First-principles data

| formula | space group | method | remark | result |
|---|---|---|---|---|
| Zr<sub>2</sub>Ru | P-3m1, trigonal | r²SCAN | - | min. optical phonon freq. at Γ (imag. as negative) 98.58 cm^-1 |
| LaMgPtGe<sub>2</sub> | I-4m2, tetragonal | HSE06 | - | bulk modulus K 100 GPa |
| W<sub>2</sub>TaAl<sub>3</sub> | Cmmm, orthorhombic | LDA | - | theoretical band-gap energy 0.00 eV |
| Ba<sub>4</sub>Si<sub>2</sub>SeS<sub>7</sub> | P1, triclinic | GGA-PBEsol | doubtful | harmonic average of the effective mass of holes over crystal directions 0.588 mₑ |